When a Sb-on-Nb substitution in 3R-niobium(IV) sulfide in No. 160 (25% Sb-doped) is calculated with r2SCAN+D3(BJ), the density of states within about 0.4 eV of the Fermi level is 0.392 states/eV per atom.
We ran LDA on TaMoS4 in P-6m2 (remark: doubtful) and found that its density of states within about 0.4 eV of the Fermi level is 0.337 states/eV per atom.
When a Mg-on-Al substitution in V2Al3As3 in No. 155 (8.33% Mg-doped) is calculated with PBEsol, the density of states within about 0.4 eV of the Fermi level is 0.626 states/eV per atom, the spin polarisation near the Fermi level is -7.21 %, the net spin moment of the cell is 9.712 μB and the largest spin moment on one atom is 1.242 μB.
We ran GFN1-xTB (tight binding) on a Ta-on-W substitution in WNbS3Se in No. 156 (1/4 substitution) and found that its density of states within about 0.4 eV of the Fermi level is 0.665 states/eV per atom.